Si monovacancy near the interface between SiO2 and Si(110), 4.7 Å on the Si side of interface 1, site bonded to 4 Si atoms by HSE06 (remark: one site in one model; one charge is only metastable; a nearby site is lower; a lower state of another sort isn't counted; this method missed its lab check) -> vertical level above valence band of Si (charge +2 to +1) -0.07 eV, relaxation energy after the vertical transition (charge +2 to +1) 0.17 eV, mass-weighted displacement ΔQ between the charge states (+2/+1) 4.8 amu^½ Å
Si(110) with a SiO2 interlayer beneath HfO2, Si dangling bond (backed by three Si, a centre of the Pb family) near the interface, 0.8 Å beneath the top (110) surface of Si in contact with SiO2, interface 1 by HSE06 (remark: one site in one model; this method failed its lab check) -> vertical level above valence band of Si (charge +1 to 0) 0.48 eV, relaxation energy after the vertical transition (charge +1 to 0) 0.30 eV, vertical level above valence band of Si (charge 0 to +1) -0.14 eV, relaxation energy after the vertical transition (charge 0 to +1) 0.31 eV, mass-weighted displacement ΔQ between the charge states (+1/0) 2.9 amu^½ Å
interstitial H near the Si(001)/Si3N4 interface, 1.6 Å from interface 2 into the Si, q = +1: bonded to 2 Si, q = -1: bonded to 1 Si by HSE06 (remark: one site in one model; a metastable level; this method missed its lab check; includes rebonding) -> vertical level above valence band of Si (charge -1 to 0) 0.42 eV, relaxation energy after the vertical transition (charge -1 to 0) 0.53 eV, mass-weighted displacement ΔQ between the charge states (0/-1) 5.2 amu^½ Å